hexagonal BN, N antisite on the B site, at the measured lattice, charge -1, spin 1/2, about Cs symmetry, nucleus: N with 2 B at 1.38 Å, 2.19 Å from the atom with the most spin by r2SCAN on HSE06 geometries (remark: a lower, rearranged state exists; the sign means little, as η is near 1) -> quadrupole coupling eQVzz/h of ¹⁴N -1.97 MHz
gaseous GaMe2(OiPr), name: isopropoxodimethylgallium by binary-encounter-Bethe (BEB) theory on G0W0 levels//ωB97X-D3(BJ) (remark: not checked against measurements) -> total electron-impact ionization cross section at 70 eV 20.1 Å², total electron-impact ionization cross section at 100 eV 19.7 Å², total electron-impact ionization cross section at 200 eV 16.0 Å², total electron-impact ionization cross section at 500 eV 9.67 Å², total electron-impact ionization cross section at 1000 eV 5.98 Å²
Pd occupying a single Si vacancy 1.4 Å below the MnP-type RhSi(011) surface with Si termination, off-site relaxation of Pd, indices for a cell with b < a < c by BEEF-vdW on rescaled rev-vdW-DF2 geometries (remark: the same calculation in rev-vdW-DF2 missed its lab check on pure metals) -> substitution energy (Pd taken from solid Pd, Si returned to solid Si) 2.19 eV, segregation energy (from the like site 4.2 Å deep, negative if this site is favored) -0.72 eV
dimerized silicon (100)-(2×1) with one Si–H bond per dimer atom, reaction Si-H* + AlCl3 → Si-Cl* + AlHCl2 (ligand's swap with surface hydrogen), periodic cell with a 1.18 nm² cross section by rev-vdW-DF2//r2SCAN+rVV10 (remark: not checked against measurements) -> activation barrier (from the adsorbed state) 0.77 eV, transition-state energy (relative to the separated reactants) 0.02 eV, reverse barrier (from the adsorbed products) 0.32 eV, overall barrier (largest rise from any state to a later one, desorption included) 1.22 eV
protonolysis reaction MoCl₄F(g) + HF(g) → MoCl₃F₂(g) + HCl(g) by PBE0-D3(BJ)//ωB97X-D3(BJ) (remark: the same calculation in ωB97M-V missed its lab check on transition metals' reaction enthalpies) -> reaction enthalpy at 298 K -2.3 kJ/mol
cubic diamond (C), complex formed by the C self-interstitial and substitutional As, q = 0, S = 1/2, approximate Cs symmetry by PBEsol on HSE06 geometries (remark: its atoms moved far from the named sites) -> net spin on all the As atoms 0.00 electrons, net spin on all the C atoms 1.00 electrons
amorphous InGaZnO4, one Ar atom, at one cell's lowest site, centred 1.12 Å from the nearest atom of the undisturbed glass, closest contact Ar to O 2.69 Å, at rest by r2SCAN+rVV10 (remark: a learned potential made the glass; bonds of the glass change) -> Bader charge of Ar -0.02 e, largest displacement of an atom of the glass 1.88 Å, strain energy of the glass 0.80 eV, strain energy that stays once the gas is removed 0.46 eV
unmodified iridium (111), ordered monolayer of the thiol C2H6S (R-SH → RS* + ½ H2, R = ethyl) by r2SCAN+rVV10 on rev-vdW-DF2 geometries (remark: this kind of calculation missed its lab check) -> packing density with the lowest energy per molecule (out of 3.93, 4.49 and 5.24) 3.93 molecules/nm²
fourth transition state in the aqueous cleavage of the Si-N bond of Si(NH2)F2-N(SiH3)2 (a cluster model of silicon nitride) by two HF, 3 further explicit waters, etchant at 1 mol/L, its parts already together, associative path; at this point: Si-N breaks by B3LYP-D4/C-PCM -> Si-N distance (bond to the leaving group) 3.225 Å, magnitude of the imaginary frequency 53 cm-1
a bilayer of α-In2Se3-type In2S3 (fourfold side down) on α-In2Se3-type In2S3 (fourfold side up) in AcBbA BcCaB stacking, at -4% biaxial strain, sites lettered from the bottom, anions in capitals by HSE06 on r2SCAN+rVV10 geometries (remark: not checked against measurements; a layer's own planes slip at some shifts, so it may keep its form only by symmetry) -> calculated band gap 1.8 eV
the asymmetric 61.9° grain boundary (1 -5 5)/(-7 -1 1) (Σ17) in fcc Al by r2SCAN -> excess volume per area 0.28 Å
a free-standing (010) film of 6 cation layers cut from polar orthorhombic (Pca21) Hf0.5Zr0.5O2, polar axis c, Hf and Zr in alternate planes, 2×1 cell, bare, doped with 1 Ge for Hf per 53 Å² cell, dopants in the middle layers by one-shot HSE06 on r2SCAN+rVV10 orbitals and geometries (remark: not checked against measurements) -> solution energy (taking up rutile GeO2 and giving off monoclinic HfO2) 0.364 eV per Ge